Computed values

* (11-1) ScBiS2 surface (P21/m, no. 11): r2SCAN+rVV10 work function φ 4.36 eV